| crystal | system | functional | remark | result |
|---|---|---|---|---|
| ZB gallium monoarsenide | Al at an interstitial site (Alᵢ), q = +3, defect density 1×10²⁰ cm⁻³, without phonon-carrier scattering | r2SCAN + T-matrix and Boltzmann transport | this method missed its lab check on dopants that give free carriers; the defect's scattering is probably a little low | mean phonon-defect scattering rate from the force-constant change alone (0.5 THz) 0.0076 ns⁻¹; mean phonon-defect scattering rate from the force-constant change alone (1 THz) 0.19 ns⁻¹; mean phonon-defect scattering rate from the force-constant change alone (1.5 THz) 3.2 ns⁻¹; mean phonon-defect scattering rate from the force-constant change alone (2 THz) 59 ns⁻¹; mean phonon-defect scattering rate from the force-constant change alone (3 THz) 51 ns⁻¹; mean phonon-defect scattering rate from the force-constant change alone (4 THz) 200 ns⁻¹ |
| organosilicate glass (SiCOH) with CH3/Si = 1/3 (Si₃₀C₁₀O₅₅H₃₀ model) | reaction Si-CH3 + HF → Si-F + CH4 of one molecule with one Si-CH3 bond, scission of one 1.84 Å bond chosen for its low-lying transition state, with 3 O and 1 C around the attacked silicon and 3 H and 1 Si around the leaving carbon, whose other bonds lie 110°, 111° and 112° from it | transition-state theory on r2SCAN+rVV10 | not checked against measurements; the glass is a bond-switching model; no tunnelling or back reaction | log10 of the prefactor in s⁻¹ (including the zero-point term, 25 °C) 13.6; log10 of the rate constant in s⁻¹ (once the molecule is beside the bond, 400 °C) 0.3; log10 of the rate per bond in s⁻¹ (in equilibrium with the gas at 1 bar, 400 °C) -3.4; log10 of the prefactor in s⁻¹ (including the zero-point term, 400 °C) 12.6; log10 of the rate constant in s⁻¹ (once the molecule is beside the bond, 900 °C) 5.3; log10 of the rate per bond in s⁻¹ (in equilibrium with the gas at 1 bar, 900 °C) 0.5 |